Simulation summary

At the optB88-vdW//rev-vdW-DF2 level, Al(CH₃)₃_ad → Al(CH₃)₂_ad + CH₃_ad on Ta-precovered Al₃Ta(110) (Al-term., 17.9 Ta_ad/nm²) (simulation cell of 1.4 nm² in the surface plane) (remark: the same calculation in rev-vdW-DF2 missed its lab check on clean surfaces' barriers; no saddle, as the path falls straight to the products) shows an energy of the proposed path's top above the separately adsorbed products of 1.03 eV and an energy of the proposed path's top relative to the gas-phase reactant of -2.67 eV. At the optB88-vdW//rev-vdW-DF2 level, the surface reaction SiH₂Cl₂_ad → SiHCl₂_ad + H_ad on Si-terminated NbSi₂(101̄2) in the presence of 16.3 coadsorbed F per nm² (simulation cell of 1.53 nm² in the surface plane) (remark: the same calculation in rev-vdW-DF2 missed its lab check on clean surfaces' barriers; the surface itself rearranges; the layer rearranges into a higher form than its reference, and a lower one may exist; an adsorbed state may be short-lived; the layer has a lower arrangement that the search missed; counts from the reactant's rearranged layer; may include a further rebuilding of the surface; no saddle, and the path may rise further) shows an energy of the proposed path's top above the separately adsorbed products of 0.03 eV. According to optB88-vdW//rev-vdW-DF2, the surface reaction Si₃H₈_ad → SiH₃SiH₂SiH₂_ad + H_ad on Si-terminated TaSi₂(101̄2) in the presence of 6.5 coadsorbed I per nm² (simulation cell of 1.53 nm² in the surface plane) (remark: the same calculation in rev-vdW-DF2 missed its lab check on clean surfaces' barriers; the surface itself rearranges; an adsorbed state may be short-lived; the search may have missed a lower arrangement of the layer; the barrier may be far too high, as the top wasn't joined to the reactant; no saddle, as the path falls straight to the products; further bonds break past the saddle) has an energy of the proposed path's top above the separately adsorbed products of 1.14 eV.